First-principles data

## Al₂GeTe (#122)
r2SCAN+rVV10 results
shear modulus: 33 GPa
Young's modulus: 82 GPa

## ZnInAsTe (#160)
DFT (r2SCAN) results
density: 5.56 g/cm³
energy above competing phases: 10 meV/atom
cohesive energy: 2.72 eV/atom

## W7Mo (R-3m)
DFT (r2SCAN) results
formation energy: 0.00 eV/atom

## Mn2In2O7 (Fd-3m)
PBEsol+DMFT at 600 K with no U on the anions results
photon energy at which an insulator's absorption reaches 5 per μm by DMFT: 2.0 eV
absorption coefficient at 633 nm by DMFT: 3.6 per μm
reflectance at 633 nm by DMFT: 29 %
gap of the paramagnet in DMFT's optics: 1.2 eV
solar absorptance of a 200 nm film by DMFT: 40.9 %

## titanium molybdenum manganese boride (TiMo₃Mn₂B₄) (#38)
DFT (r2SCAN) results
volume: 10.7 Å³/atom

## cadmium beryllium telluride (CdBeTe₂) (#33)
HSE06 with spin-orbit coupling, on the junction's k-mesh results
calculated band gap of the junction's crystal, with spin-orbit coupling: 2.41 eV

## intermetallic SmPdGa (#62)
DFT (r2SCAN) results
spread of the superconducting gap over the Fermi surface in r2SCAN: 25 %
coherence length without defects in r2SCAN: 227 nm
London penetration depth without defects in r2SCAN: 73 nm
product of λ and the phonons' mean square energy in r2SCAN: 78 meV²
logarithmic mean energy of the phonons that couple: 8.8 meV

## Na₂Al₂(PO₄)₂(SO₄) (#9), element: P
BSE on r2SCAN results
depth of the P K edge's first peak under the conduction band by the Bethe-Salpeter equation: 0.9 eV
linear dichroism of the P K edge: 0.29 Mb

## TiW (Cmmm), (010) surface
DFT (r2SCAN) results
surface energy: 2.54 J/m2

## lithium magnesium bromide (Li₂MgBr₄) (#65)
hybrid DFT (HSE06) results
calculated least direct gap: 5.84 eV
calculated band gap with spin-orbit coupling: 5.66 eV

## strontium tin oxide (SrSn₂O₃) (#62)
HSE06+D3 results
net magnetic moment: 0.00 μB/atom

## α-thorium(IV) silicate
hybrid DFT (HSE06) results
net magnetic moment: 0.00 μB/atom

## lanthanum titanium nitride (LaTi₂N₂) (#71)
DFT (r2SCAN) results
largest atomic moment: 0.13 μB
magnetisation: 0.00 T
size of the spin polarisation at Fermi level: 0.00 %
lead of parallel spins over the best other order: -8 meV per magnetic atom

## intermetallic Pr₃Ni₄Ga₂ (#12)
r2SCAN, with independent particles results
film's extinction coefficient k at 193 nm: 1.90
film's refractive index n at 193 nm: 1.37
thickness for an optical density of 3 at 193 nm: 58 nm

## GeBrF (Pnma)
a photodiode's simulation (drift-diffusion, with HSE06's gap and AMSET on r2SCAN's bands) results
bandwidth-efficiency product: 0.00 GHz
quantum efficiency at 355 nm: 0.00 %

## orthorhombic perovskite lutetium cobalt oxide(121), non-spin-polarized
DFT (r2SCAN) results
ionization energy: 5.68 eV

## Bi₂O₂BrCl (#129)
r2SCAN+D4 results
calculated band gap: 2.67 eV

## manganese cobalt silicide (Mn₃Co₄Si) (#139)
DFT (r2SCAN) results
net magnetic moment: 1.62 μB/atom

## In3AlP4 (P-43m), temperature: 900, bands: hse06, doping: 19
r2SCAN's bands fitted to HSE06's (with spin-orbit coupling) results
band gap of the bands used, in HSE06 with spin-orbit coupling, negative for an overlap: 2.04 eV

## manganese palladium sulfide (Mn₃PdS₆) (#12)
DFT (r2SCAN) results
formation energy: -0.63 eV/atom

## sodium niobium oxide (NaNbO₂) (#194)
r2SCANh results
remark: without LO-TO splitting
highest zone-center phonon frequency: 712 cm-1

## MnInSiO₅ (#58)
r2SCAN+U results
shear modulus: 46 GPa
Young's modulus: 120 GPa

## magnesium cadmium selenide (MgCdSe₂) (#122)
DFT (r2SCAN) results
density: 4.45 g/cm³
energy above competing phases: 4 meV/atom
cohesive energy: 3.07 eV/atom

## orthorhombic palladium diselenide
HSE06, intrinsic part, bands filled at 300 K results
spin Hall conductivity in HSE06: -1 ħ/e S/cm
spin Hall conductivity in HSE06 with the spin along its own flow: 1 ħ/e S/cm